Simulation summary

C₂₄H₂₄Cl₆Cu₂N₄O₈ in #2, (010) slab, terminated by 2 N (out of N₂Cl), with a half layer of H, C₂H (out of C₃OH), H, C, C, H (out of HCl), C, C (out of CH), 2 H (out of CH₂), CH, C (out of CH), CH (out of CH₂) and CH beneath, from the bulk band edges; r²SCAN+rVV10; electron affinity: 4.1 eV
6H-ZnS, (101̄0) slab, terminated by a half layer of ZnS, with ZnS beneath, from the bulk band edges; HSE06; electron affinity: 3.4 eV; vs experimental value: ZnS (cubic, F-43m): electron affinity = 3.9 eV (298 K)
SbAs₃Se₆ in #11, (101̄) slab, Se-terminated, with Sb, Se and AsSe beneath, from the bulk band edges; r²SCAN+rVV10; electron affinity: 4.4 eV
Mg₂ZnSeS₂ in #36, (100) slab, S-terminated, with Mg beneath, from the bulk band edges; r²SCAN; electron affinity: 3.1 eV
CdZn₄Se₅ in #119, (001) slab, terminated by a half layer of Zn, with Se and Cd beneath, from the bulk band edges; HSE06; electron affinity: 3.8 eV
Sr3Pt2O6 in C2/c, (010) surface, ending in half a plane of Pt over PtO4, from the bulk band edges; HSE06; electron affinity: 2.7 eV
B20 RuGe in #198, (111) slab, Ge-terminated, with Ru beneath, from the bulk band edges; HSE06; electron affinity: 3.9 eV
Ba3SiO5 in I4/mcm, (101) surface, ending in half a plane of O over O and Ba, from the bulk band edges; HSE06; electron affinity: 0.1 eV
Y₂WO₆ in #19, (010) slab, Y-terminated, with O beneath, from the bulk band edges; HSE06; electron affinity: 3.0 eV
La₂MgVO₆ in #148, (0001) slab, terminated by a half layer of Mg, with LaO₃ beneath, from the bulk band edges; HSE06; electron affinity: 1.2 eV
baddeleyite TiO₂, (001) slab, O-terminated, with O and Ti beneath, from the bulk band edges; r²SCAN; electron affinity: 5.2 eV; vs experimental value: TiO2 (rutile, P42/mnm): electron affinity = 4 eV
BaP₁₀ in #36, (011) slab, terminated by 2 P, with P beneath, from the bulk band edges; HSE06; electron affinity: 4.3 eV
V₄OF₁₁ in #1, (010) slab, terminated by 2 F, with V₂F₂ beneath, from the bulk band edges; r²SCAN+U; electron affinity: 6.0 eV
rock-salt GaN, (100) slab, GaN-terminated, with GaN beneath, from the bulk band edges; r²SCAN; electron affinity: 3.7 eV; vs experimental value: GaN (P63mc): electron affinity = 4.1 eV (n-type)
2-MnP₄, (101̄) slab, P-terminated, with P and Mn beneath, from the bulk band edges; HSE06; electron affinity: 4.5 eV
α-Sr₂Cu(BO₃)₂, (101̄) slab, terminated by O (out of BO), with Sr, B (out of BO) and O beneath, from the bulk band edges; HSE06; electron affinity: 1.8 eV
Cd₃Tl₂Sb₃ in #12, (100) slab, TlSb-terminated, with Tl beneath, from the bulk band edges; HSE06; electron affinity: 3.7 eV
Ba2CaCu2HgO6 in P4/mmm, (001) surface, ending in Hg over O, from the bulk band edges; HSE06; electron affinity: 3.5 eV
BiScS₃ in #11, (101̄) slab, S-terminated, with ScS beneath, from the bulk band edges; HSE06; electron affinity: 4.4 eV
C₁₂H₁₀MgO₅S in #15, (021) slab, terminated by 2 H, with a half layer of H₂O₂ and C₂HO beneath, from the bulk band edges; HSE06; electron affinity: 2.1 eV
Ag₂TeS₃ in #36, (010) slab, Ag₂S₂-terminated, with S beneath, from the bulk band edges; r²SCAN+rVV10; electron affinity: 4.5 eV
ScAl₃N₄ in #8, (010) slab, ScAl₃N₄-terminated, with ScAl₃N₄ beneath, from the bulk band edges; HSE06; electron affinity: 0.8 eV
Ca₉Sn₃O₂ in #164, (101̄0) slab, CaSn-terminated, with 2 Ca beneath, from the bulk band edges; HSE06; electron affinity: 3.1 eV
CaMn(BO₃)₂ in #148, (101̄4) slab, O-terminated, with O and B beneath, from the bulk band edges; r²SCAN+U; electron affinity: 4.8 eV